{"formula": "HfSiSe", "sg": "P4/nmm", "case": "+2% biaxial strain in the (001) plane", "xc": "PBEsol", "strain perpendicular to the (001) plane [%]": -1.461}
{"formula": "CuBS₂", "sg": "I4̄2d", "case": "+1% biaxial strain in the (001) plane", "xc": "PBEsol", "remark": "doubtful", "strain perpendicular to the (001) plane [%]": -1.179}
{"formula": "C₃Si", "sg": "P4̄m2", "case": "+2% biaxial strain in the (001) plane", "xc": "PBEsol", "strain perpendicular to the (001) plane [%]": -0.848}
{"formula": "Ba2ScTaO6", "sg": "P4/mmm", "case": "-1.2% biaxial strain in the (001) plane", "xc": "PBE", "strain perpendicular to the (001) plane [%]": 0.798}
{"formula": "NbMnN", "sg": "I41md", "case": "+2% biaxial strain in the (001) plane", "xc": "PBEsol", "strain perpendicular to the (001) plane [%]": -2.577}
{"formula": "K₂PdCl₄", "sg": "P4/mmm", "case": "+0.75% biaxial strain in the (001) plane", "xc": "r2SCAN", "strain perpendicular to the (001) plane [%]": -0.477}
{"formula": "WO3", "sg": "P4/nmm", "case": "-1.6% biaxial strain in the (001) plane", "xc": "LDA", "strain perpendicular to the (001) plane [%]": 1.380}
{"formula": "ordered CsCl₀.₅Br₀.₅", "sg": "P4mm", "case": "-1.5% biaxial strain in the (001) plane", "xc": "PBE", "strain perpendicular to the (001) plane [%]": 0.598}
{"formula": "Ta₂Se₈I", "sg": "I422", "case": "+0.8% biaxial strain in the (001) plane", "xc": "PBE", "strain perpendicular to the (001) plane [%]": -0.103}
{"formula": "Pb2ZrTiO6", "sg": "P4mm", "case": "+1% biaxial strain in the (001) plane", "xc": "LDA", "strain perpendicular to the (001) plane [%]": -1.223}
{"formula": "kesterite Cu2ZnSnSe4", "sg": "I-4", "case": "+1% biaxial strain in the (001) plane", "xc": "PBE", "strain perpendicular to the (001) plane [%]": -1.209}
{"formula": "Ba₂ZrTiO₆", "sg": "P4mm", "case": "-3% biaxial strain in the (001) plane", "xc": "PBEsol", "strain perpendicular to the (001) plane [%]": 3.074}
{"formula": "RbMg₂AsSe", "sg": "I4̄m2", "case": "-0.5% biaxial strain in the (001) plane", "xc": "PBEsol", "strain perpendicular to the (001) plane [%]": 0.242}
{"formula": "BaSrHfTiO₆", "sg": "P4/nmm", "case": "-2.25% biaxial strain in the (001) plane", "xc": "PBEsol", "strain perpendicular to the (001) plane [%]": 1.274}
{"formula": "CuGaSi", "sg": "P4/nmm", "case": "-1.5% biaxial strain in the (001) plane", "xc": "PBE", "strain perpendicular to the (001) plane [%]": 2.487}
{"formula": "WCrO₆", "sg": "P4/mmm", "case": "-1% biaxial strain in the (001) plane", "xc": "r2SCAN", "strain perpendicular to the (001) plane [%]": 0.216}